Calculated properties

When Fd-3m Si(110) on F-43m DyNiSb(110) is calculated with r2SCAN+rVV10, the ideal work of separation (W_sep) is 2.22 J m-2, the shortest interfacial contact distance is 2.28 Å and the interface dipole is 1.38 eV. When Al0.5La0.5O0.91N0.39/4H-SiC is calculated with r2SCAN with hybrid band edges (remark: a learned potential made the glass), the hole tunneling barrier is 0.655 eV. When Fm-3m Ir2P(111) on P21/c La2SiO5(100) is calculated with r2SCAN+rVV10 (remark: this method failed a lab check: work of separation), the ideal work of separation (W_sep) is 1.12 J m-2. We ran r2SCAN+rVV10 on hexagonal Ti(0001)/monoclinic Al2O3(100) (remark: this method failed a lab check: work of separation) and found that its ideal work of separation (W_sep) is 1.28 J m-2. When tetragonal TiCo4Ga3 (I4/mmm) is calculated with DFT (r2SCAN), the misfit strain for the best symmetry-preserving match to MgO(001) is 2.1 %, the smallest commensurate supercell area on MgO(001) with strain ≤ 2% is 150 Å², the lattice mismatch strain with MgO(001) for the best simple match that retains symmetry is 2.1 % and the ε_misfit on MgO(001) (best simple lattice match) is 2.1 %. When a ZrNI/ZrSe2 van der Waals heterostructure is calculated with r2SCAN+rVV10, the interface binding energy is 14.3 meV/Å², the van der Waals gap is 3.60 Å and the interface dipole is -0.125 eV. When the tetragonal Ta2Ni(110)/cubic GaSb(110) interface is calculated with r2SCAN+rVV10 with HSE06 band edges (remark: this method failed a lab check: a barrier's change between two metals on one substrate), the electron barrier height is 0.534 eV and the hole barrier height is 0.0805 eV. When bcc Na(111)/tetragonal LuVO4(110) is calculated with r2SCAN+rVV10, the shortest interfacial contact distance is 2.21 Å and the interface dipole is -2.20 eV. We ran r2SCAN+rVV10 with HSE06 band edges on the hexagonal MoS2(0001)/cubic Si(100) heterointerface and found that its valence band offset E_v(MoS2) − E_v(Si) is -0.229 eV and its conduction band offset E_c(MoS2) − E_c(Si) is 0.101 eV. We ran TASK on melilite-type Ba2MgGe2O7 and found that its calculated TASK lowest direct band gap minus fundamental band gap is 0.11 eV. We ran r2SCAN with HSE06 band edges on ReSi on SiGe(110) and found that its electron barrier height is 0.765 eV and its hole barrier height is 0.269 eV. We ran r2SCAN+rVV10 on tetragonal TaO2(100)/orthorhombic TiSi(210) and found that its ideal work of separation (W_sep) is 1.25 J m-2, its shortest interfacial contact distance is 1.78 Å and its work function difference (TaO2 minus TiSi) is 0.317 eV.